1. tetragonal Ru$_{6}$TaTi [P4/mmm, #123]: HSE06 electronic DOS in a window of about ±0.4 eV centered on the Fermi energy 0.838 states/eV per atom